Rb2MgSnSe4 (space group I-42m) was studied in r2SCAN+rVV10, where its energy separation between the two highest valence bands equals 0.00 eV.